Computed values

diamond cubic Si (Fd-3m), interstitial Mo, charge +1, spin 1/2, about C3v symmetry, nucleus: Mo with 10 Si at 2.43 to 2.80 Å, part of the defect and with the most spin; DD-PBE0 on HSE06 geometries (remark: sensitive to the k-mesh); net spin on the atom (in its Voronoi cell) 0.305 electrons